First-principles data

[r2SCAN+rVV10] (001)-oriented BaTiO3/BaZrO3 perovskite superlattice, period of 1 + 1 cation planes, relaxed to zero stress (remark: not checked against measurements): relative energy ΔE referenced to 0.5 perovskite BaTiO3 and 0.5 perovskite BaZrO3 = 26.6 meV per formula unit